Calculated properties

| formula | space group | theory | average atomic basin volume of calcium from Bader analysis [Å^3] | average atomic basin volume of yttrium from Bader analysis [Å^3] | average atomic basin volume of gold from Bader analysis [Å^3] | average atomic basin volume of indium from Bader analysis [Å^3] |
|---|---|---|---|---|---|---|
| CaYAuIn | P4mm | r2SCAN | 14.9 | 16.7 | 33.1 | 37.1 |